Computed values

1. tetragonal SrCa₁₄Mg (space group P4/mmm): r2SCAN meta-GGA (remark: metallic, and in good metals electrons carry most of the heat) B/G ratio 1.96, P-wave velocity VP 4.23 km s⁻¹, transverse sound velocity 2.33 km s⁻¹, mean sound speed 2.60 km s⁻¹, T_Debye 222 K, minimum lattice thermal conductivity κ_min 0.41 W/m·K
2. orthorhombic Zr₃Pt₃In₂Al (space group Amm2): r2SCAN meta-GGA (remark: metallic, and in good metals electrons carry most of the heat) B/G ratio 2.14, P-wave velocity VP 4.75 km s⁻¹, transverse sound velocity 2.55 km s⁻¹, mean sound speed 2.84 km s⁻¹, T_Debye 317 K, minimum lattice thermal conductivity κ_min 0.77 W/m·K
3. TiCuAl (space group Imma): r2SCAN meta-GGA (remark: metallic, and in good metals electrons carry most of the heat) B/G ratio 1.45, P-wave velocity VP 6.96 km s⁻¹, transverse sound velocity 4.17 km s⁻¹, mean sound speed 4.62 km s⁻¹, T_Debye 564 K, minimum lattice thermal conductivity κ_min 1.4 W/m·K
4. orthorhombic K₂CdAu₄S₄ (space group Ibam): r2SCAN meta-GGA B/G ratio 3.64, P-wave velocity VP 2.54 km s⁻¹, transverse sound velocity 1.14 km s⁻¹, mean sound speed 1.28 km s⁻¹, T_Debye 131 K, minimum lattice thermal conductivity κ_min 0.31 W/m·K
5. V5IrPt4 (space group P4/mmm): r2SCAN meta-GGA (remark: metallic, and in good metals electrons carry most of the heat) B/G ratio 1.69, P-wave velocity VP 5.34 km s⁻¹, transverse sound velocity 3.07 km s⁻¹, mean sound speed 3.41 km s⁻¹, T_Debye 420 K, minimum lattice thermal conductivity κ_min 1.1 W/m·K
6. tetragonal BaMgAu₂Al (space group I4̄m2): r2SCAN meta-GGA (remark: metallic, and in good metals electrons carry most of the heat) B/G ratio 3.44, P-wave velocity VP 3.03 km s⁻¹, transverse sound velocity 1.39 km s⁻¹, mean sound speed 1.57 km s⁻¹, T_Debye 161 K, minimum lattice thermal conductivity κ_min 0.39 W/m·K
7. triclinic C₁₀H₉N₃OS (space group P1̄): r2SCAN+rVV10 B/G ratio 2.43, P-wave velocity VP 3.51 km s⁻¹, transverse sound velocity 1.81 km s⁻¹, mean sound speed 2.03 km s⁻¹, T_Debye 279 K, minimum lattice thermal conductivity κ_min 0.85 W/m·K
8. double perovskite barium holmium niobate: r2SCAN meta-GGA B/G ratio 1.72, P-wave velocity VP 6.25 km s⁻¹, transverse sound velocity 3.58 km s⁻¹, mean sound speed 3.97 km s⁻¹, T_Debye 480 K, minimum lattice thermal conductivity κ_min 1.2 W/m·K